Calculated properties

The reaction Si-N + HF → Si-F + H-N of one molecule with one Si-N bond in vitreous Si2N2O (attack at the Si of one SiN4 unit, 1.75 Å bond taken as typical, leaving N shared by 3 Si at 109° and 121° to this bond) was studied in PBE0-D3(BJ) on r²SCAN+rVV10 geometries (remark: a learned potential made the glass; the attacked bond doesn't fully break), where its computed gap of the cell at Γ (at the transition state) equals 5.80 eV and its computed gap of the cell at Γ (in the product) equals 5.66 eV. the reaction AlH(MeCp)* → AlH* + (MeCp)* on Al/Sc-terminated Al3Sc(111) was studied in harmonic transition-state theory on optB88-vdW//rev-vdW-DF2 (remark: the same calculation in rev-vdW-DF2 missed its lab check on barriers), where its log10 of the forward rate constant in s⁻¹ (200 °C) equals 7.3, its log10 of the forward rate constant in s⁻¹ (300 °C) equals 8.3, its log10 of the forward rate constant in s⁻¹ (400 °C) equals 9.1 and its log10 of the backward rate constant in s⁻¹ (300 °C, per site at unit coverages) equals 5.5. A surface O atom (bonded to 3 Ru, and to Si of the adsorbate; 0.2 Å above the adsorbate-free surface's top heavy atom) beside reacted SiHMe3 (split into C3H9Si (on O) and H (on Ru)) on (2×2)-O_hcp/Ru(0001) at θ_O = 0.25 (surface concentration Γ = 0.99 nm⁻²) was studied in r²SCAN on r²SCAN+rVV10 geometries (remark: other products may be lower), where its Bader charge of O (ground state) equals -1.30 e and its Bader charge of O (with the core hole, counting its charge) equals -0.87 e. An H atom (of a hydroxyl; nearest O at 1.002 and 1.72 Å; its O has In at 2.10 Å (which has 4 O), In at 2.29 Å (6 O), In at 2.38 Å (6 O)) at interstitial H (charge +1; as a hydroxyl; nearest metals In at 2.5 Å, In at 2.7 Å, In at 2.8 Å, In at 2.8 Å and In at 2.9 Å) in a-InZnO (In:Zn = 5:1) was studied in HSE06 on r²SCAN geometries (remark: such values missed their lab check, which had only other elements; a learned potential made the glass), where its quadrupole coupling C_Q of ²H equals 0.191 MHz and its field-gradient asymmetry η equals 0.04. C_Si + H near the 4H-SiC/SiO2 interface (polar faces) (d = 3.2 Å into 4H-SiC, interface 1: SiO2/Si-face 4H-SiC(0001)) was studied in HISS (remark: one site in one model; the passivant doesn't stay bonded at the defect; the same calculation in HSE06 missed its lab check), where its transition level above valence band of 4H-SiC (+1/0) equals 1.72 eV and its transition level above valence band of 4H-SiC (0/-1) equals 2.60 eV. Within r²SCAN+rVV10, a surface Rh atom (bonded to H and 9 Rh; level with the adsorbate-free surface's top heavy atom; one of 3 alike) beside reacted HCl (split into Cl (on Rh) and H (on Rh)) on clean Rh(111) (surface concentration Γ = 1.01 nm⁻²) (remark: other products may be lower) is found to have a bond length Rh-H of 1.84 Å, a shortest bond length Rh-Rh of 2.63 Å and a longest bond length Rh-Rh of 2.73 Å. the reaction MoCl4* + Si* → MoCl3* + SiCl* on Si-terminated hexagonal MoSi2(10-11) was studied in r²SCAN+rVV10//rev-vdW-DF2 (remark: the same calculation in rev-vdW-DF2 missed its lab check; the surface itself rearranges), where its activation barrier from the separately adsorbed reactants equals 0.58 eV. Within CCSD(T)//PBE0-D3(BJ), the gas-phase reaction PEt → P + Et is found to have a bond dissociation enthalpy at 298 K of 244.9 kJ/mol. a supported Ru_6 cluster on bare TiN(111), Ti-terminated (most favorable adsorption geometry found, cluster unreacted with the surface) was studied in r²SCAN+rVV10 (remark: this method missed its lab check; a much lower form may have been missed; a larger cell may hold a lower, longer shape; the program warned about an electronic state; the slab's magnetism may be an artefact), where its binding energy per atom against isolated adatoms (positive if bound) equals 0.08 eV and its energy to detach one atom as an isolated adatom equals 0.36 eV. Within B3LYP-D4/C-PCM, the aqueous cleavage of the Al-O bond of [Al(OH)(H2O)4-OH2]²⁺ by water (3 further explicit waters, in pure water, water exchange) (remark: this method missed its lab check; continuum solvation is poor at so high a charge; ωB97M-V's barriers on metals are below measured ones) is found to have a Gibbs energy rise at 25 °C (between the two points that set ωB97M-V's barrier) of 25.2 kJ/mol. Within ωB97X-D3(BJ), gaseous RuMe(CO)⁺ (triplet, cation of: carbonyl(methyl)ruthenium) is found to have a shortest Ru-C distance (center to ligand) of 1.878 Å, a longest Ru-C distance (center to ligand) of 1.990 Å and a C-Ru-C angle of 93 degrees. Within RPBE on r²SCAN+rVV10 geometries, one Zr atom on a free-standing graphene membrane with a H-terminated nanopore made by removing one six-membered ring, with 6 rim atoms bearing one H each (remark: not checked against measurements) is found to have a barrier to pass through the sheet from where it lands of 0.90 eV. Within r²SCAN, 1/3[11-20](0001) slip in HfB2 in P6/mmm, No. 191 (interplanar spacing 1.74 Å at the slip plane) (remark: not checked against measurements) is found to have a unstable stacking fault energy (relaxed only along the normal) of 3596 mJ/m², a fraction of the slip at the energy's maximum (relaxed only along the normal) of 0.5 and a greatest restoring stress (relaxed only along the normal) of 40.74 GPa. Within DD-RSH-CAM, the point defect K_Si in ordered Ge0.25Si0.75 in P-4m2, No. 115 (chemically ordered alloy, 2g lattice site, coordination shell of 2 Si and 2 Ge with mean radius 2.38 Å) (remark: a charge may not be stable; this method missed its lab check) is found to have a transition level above valence band (0/-2) of 0.86 eV and a transition level below conduction band (0/-2) of 0.04 eV. Within transition-state theory on r²SCAN+rVV10, the reaction O-H* + Hf(NMe2)4 → O-Hf(NMe2)3* + HNMe2 (Hf(NMe2)4 = tetrakis(dimethylamido)hafnium) at a full inhibitor layer of butyltrihydroxysilane (bound by Si(nBu)(OH)3 + H* → SiC4H11O2* + H2O; 2.8 per nm²), less one molecule per cell, on amorphous SiO2 with 4.1 OH per nm² (1.45 nm² cell, gas at 10 Pa) (remark: not checked against measurements; from a constrained structure, not a true saddle; one patch of a glass that a learned potential made; the slab has a lower form; with estimated vibrations) is found to have a log10 of the reverse rate constant in s⁻¹ (250 °C) of 2.6 and a log10 of the reaction probability per collision (250 °C) of 0.0. The reaction HfCl4 → HfCl3* + Cl* at a full inhibitor layer of 1,2,4-triazole (bound by triazole → C2H3N3*; 2.7 per nm²) on bare W(110) (1.48 nm² cell, gas at 10 Pa) was studied in transition-state theory on optB88-vdW//r²SCAN+rVV10 (remark: not checked against measurements; the product can fall back, so it assumes a further step that takes 1 s; with estimated vibrations), where its log10 of the net rate per site in s⁻¹, ignoring competing reactions (150 °C) equals 3.7, its log10 of the net rate per site in s⁻¹, ignoring competing reactions (250 °C) equals 3.1 and its log10 of the net rate per site in s⁻¹, ignoring competing reactions (350 °C) equals 1.8.